DFT results

free-standing (001) slab of polar orthorhombic (Pca21) ZrO2 with 6 cation layers, polar c axis, 1×2 supercell, 1 F⁻ adsorbed on the positive surface and as many O replaced by F on the negative surface per 53 Å² cell / r2SCAN on r2SCAN+rVV10 geometries (remark: not checked against measurements; includes the effect of the field from its faces' net charge; rough, as the bare film leaves this phase) / reaction energy per pair of surface charges added to the bare film, consuming HF and releasing H2O (negative = favorable): -1.731 eV
free-standing (001) slab of polar orthorhombic (Pca21) Hf0.5Zr0.5O2 with 8 cation layers, polar axis: c, ordering: alternate Hf/Zr planes, positive face: F⁻ added, negative face: O → F, count on each face: 1 per 26 Å² cell / HSE06 on r2SCAN+rVV10 geometries (remark: not checked against measurements; rough, as the bare film leaves this phase) / reaction energy per pair of surface charges added to the bare film, consuming HF and releasing H2O (negative = favorable): -1.511 eV
free-standing (001) slab of polar orthorhombic (Pca21) HfO2 with 6 cation layers, polar axis along c, uptake of 1 NH3 per face per 26 Å² cell, face polarity as cut / HSE06 on r2SCAN+rVV10 geometries (remark: not checked against measurements; the film left that phase as it relaxed, and what it became depends on the search; rough, as the bare film leaves this phase) / E_ads per NH3 on the clean slab (negative if exothermic): -0.820 eV